When Y₃Co₂Zn₄ (P6̄) is calculated with PET-OMat-S (machine-learned potential), the bulk modulus B is 76 GPa.

When Al₄GaP₅ (I4̄) (lattice parameters set to Al₄GaAs₅ values) is calculated with r2SCAN, the bulk modulus B is 54 GPa.